- Sr$_3$La$_4$O$_9$ (space group R3): HSE06 clamped-ion dielectric permittivity ε(∞) 3.57, RI 1.89, linear birefringence 0.007, optical reflectivity at photon energies below E$_g$ 0.095, electronic polarizability 32.8 Å³ per formula unit
- CuZn$_2$AlS$_4$ (space group I-42m): r2SCAN clamped-ion dielectric permittivity ε(∞) 5.72, ε$_0$ − ε$_∞$ 2.58, RI 2.39, linear birefringence 0.010, optical reflectivity at photon energies below E$_g$ 0.168, electronic polarizability 22.1 Å³ per formula unit
- MgZnSnO$_4$ (space group Imma): r2SCAN clamped-ion dielectric permittivity ε(∞) 3.66, ε$_0$ − ε$_∞$ 5.77, RI 1.91, linear birefringence 0.067, optical reflectivity at photon energies below E$_g$ 0.098, electronic polarizability 9.00 Å³ per formula unit
- Ag$_2$HgSiSe$_2$S$_2$ (space group C2): HSE06 clamped-ion dielectric permittivity ε(∞) 6.81, RI 2.61, linear birefringence 0.096, optical reflectivity at photon energies below E$_g$ 0.199, electronic polarizability 30.1 Å³ per formula unit
- Cs2HgPdCl6 (space group I4/mmm): HSE06 clamped-ion dielectric permittivity ε(∞) 3.86, RI 1.96, linear birefringence 0.052, optical reflectivity at photon energies below E$_g$ 0.106, electronic polarizability 33.7 Å³ per formula unit
- Mg$_4$NF$_5$ (space group C2/m): r2SCAN clamped-ion dielectric permittivity ε(∞) 2.36, ε$_0$ − ε$_∞$ 9.32, RI 1.54, linear birefringence 0.049, optical reflectivity at photon energies below E$_g$ 0.045, electronic polarizability 8.37 Å³ per formula unit
- CaAg$_2$Te$_2$ (space group P-3m1): HSE06 clamped-ion dielectric permittivity ε(∞) 7.60, RI 2.76, linear birefringence 0.100, optical reflectivity at photon energies below E$_g$ 0.219, electronic polarizability 22.2 Å³ per formula unit
- Ag$_2$In$_2$SeS$_3$ (space group C2): r²SCAN and r²SCAN+rVV10 clamped-ion dielectric permittivity ε(∞) 7.02, ε$_0$ − ε$_∞$ 3.03, RI 2.65, linear birefringence 0.050, optical reflectivity at photon energies below E$_g$ 0.204, electronic polarizability 31.9 Å³ per formula unit